First-principles data

Task: estimate the DFT (r2SCAN) result for a neutral titanium-on-cobalt antisite (site 2 of 4) in trigonal Al2 Co8 Ti1 W1 (#156) (cell size N_atoms = 36).
Answer: mean outward relaxation of the nearest neighbours around the defect 0.037 Å and displacement d_max of the most displaced host atom 0.076 Å

Task: estimate the r2SCAN+rVV10 result for a neutral Te vacancy (site 4 of 4) in NbWTe4 (P-3m1) (48-atom cell).
Answer: mean outward relaxation of the nearest neighbours around the defect 0.264 Å and displacement d_max of the most displaced host atom 0.510 Å

Task: estimate the DFT (r2SCAN) result for a neutral sulfur-site vacancy in tetragonal ordered HgS₀.₂₅Se₀.₅Te₀.₂₅ (#121) (cell size N_atoms = 32).
Answer: mean outward relaxation of the nearest neighbours around the defect -0.577 Å and displacement d_max of the most displaced host atom 0.578 Å

Task: estimate the DFT (r2SCAN) result for a neutral magnesium-site vacancy in orthorhombic ordered Mg₀.₂₅Hg₀.₇₅Te (#31) (cell size N_atoms = 32).
Answer: mean outward relaxation of the nearest neighbours around the defect -0.238 Å and displacement d_max of the most displaced host atom 0.271 Å

Task: estimate the DFT (r2SCAN) result for a neutral silicon-on-germanium antisite in tetragonal ordered NbNiGe₀.₅Si₀.₅ (#99) (cell size N_atoms = 24).
Answer: mean outward relaxation of the nearest neighbours around the defect -0.033 Å and displacement d_max of the most displaced host atom 0.047 Å

Task: estimate the DFT (r2SCAN) result for a neutral yttrium-site vacancy (next to 8 Ni and 6 Y) in tetragonal Ni2 Y3 Zn1 (#123) (cell size N_atoms = 24).
Answer: mean outward relaxation of the nearest neighbours around the defect 0.031 Å and displacement d_max of the most displaced host atom 0.980 Å

Q: What does DFT (r2SCAN) give for a neutral chromium-site vacancy in rhombohedral Cr1 La2 O6 Zn1 (#148) (cell size N_atoms = 40)?
A: The mean outward relaxation of the nearest neighbours around the defect is 0.226 Å and the displacement d_max of the most displaced host atom is 0.556 Å.

Task: estimate the DFT (r2SCAN) result for a neutral scandium-site vacancy (next to 1 C and 2 N) in monoclinic C1 N1 Sc4 (#10) (cell size N_atoms = 24).
Answer: mean outward relaxation of the nearest neighbours around the defect 0.216 Å and displacement d_max of the most displaced host atom 0.253 Å

Task: estimate the DFT (r2SCAN) result for a neutral yttrium-site vacancy (site 2 of 2) in tetragonal Au2 Sn1 Y2 (#136) (cell size N_atoms = 40) (remark: doubtful: a label or description may not fit the structure that was computed).
Answer: mean outward relaxation of the nearest neighbours around the defect 0.002 Å and displacement d_max of the most displaced host atom 0.417 Å

Q: What does DFT (r2SCAN) give for a neutral platinum-on-silver antisite in monoclinic Ag1 Pt1 Ru2 (#8) (cell size N_atoms = 36)?
A: The mean outward relaxation of the nearest neighbours around the defect is -0.014 Å and the displacement d_max of the most displaced host atom is 0.046 Å.

Q: What does DFT (r2SCAN) give for a neutral molybdenum-on-hafnium antisite (8-fold site) in tetragonal Hf4 Mo1 Pd3 (#123) (cell size N_atoms = 32)?
A: The mean outward relaxation of the nearest neighbours around the defect is 0.121 Å and the displacement d_max of the most displaced host atom is 0.536 Å.

Q: What does DFT (r2SCAN) give for a neutral ruthenium-on-hafnium antisite in trigonal Hf1 Ru3 Sc2 (#164) (cell size N_atoms = 36)?
A: The mean outward relaxation of the nearest neighbours around the defect is -0.071 Å and the displacement d_max of the most displaced host atom is 0.092 Å.